formula & symmetry & method & result \\
\hline
AuORb & I4/mmm & r2SCAN & electron effective mass 0.46 electron masses \\
PtRh2Ti3 & P4/mmm & r2SCAN & electrons per atom (filled shells, Ti 3d) 2.8; band centre from the Fermi level (filled shells, Ti 3d) -2.41 eV; electrons per atom (filled shells, Rh 4d) 8.3; band centre from the Fermi level (filled shells, Rh 4d) -3.42 eV; electrons per atom (filled shells, Pt 5d) 8.9; band centre from the Fermi level (filled shells, Pt 5d) -4.20 eV \\
Cr2O8PaTl & C2/m & r2SCAN & sizes of spin moments (with spin-orbit coupling, Cr) 0.70 μB; net spin moment (with spin-orbit coupling) 2.00 μB per formula unit \\
ordered CuIn0.5Ga0.5S2 & I-42m & r2SCAN & electron mass (in the ab plane) 0.15 m_e; electron mass (along c) 0.16 m_e \\
Li10Mg4O9 & P42/nmc & r2SCAN & formation energy -2.28 eV per atom \\
Mg4Pd15Sb & P4/mmm & r2SCAN & electrons per atom (filled shells, Pd 4d) 9.4; band centre from the Fermi level (filled shells, Pd 4d) -2.60 eV; electrons per atom (filled shells, Sb 5s) 1.6; band centre from the Fermi level (filled shells, Sb 5s) -9.63 eV; electrons per atom (filled shells, Sb 5p) 3.0; band centre from the Fermi level (filled shells, Sb 5p) -4.90 eV \\
AgPd2Pt3 & P4/mmm & r2SCAN & calculated band gap with spin-orbit coupling 0.00 eV \\
B2ErNi2 & C2/c & r2SCAN & nearest neighbours (B–B) 1.75 Å; nearest neighbours (Ni–B) 2.00 Å; nearest neighbours (Er–B) 2.67 Å \\